{"formula": "amorphous indium gallium oxide with an atomic In:Ga ratio of 2:1", "case": "In atom (bonded to 6 O; 3.77 Å from the defect) at an O vacancy holding two H (charge +2; as one H on metal and a hydroxyl; the missing O was bonded to 1 In and 2 Ga; nearest metals Ga at 2.0 Å, Ga at 2.1 Å, In at 2.4 Å, In at 3.0 Å and Ga at 3.7 Å)", "xc": "HSE06 on r2SCAN geometries", "remark": "such values missed their lab check, which had only other elements; a learned potential made the glass", "quadrupole coupling C_Q of ¹¹⁵In [MHz]": 202}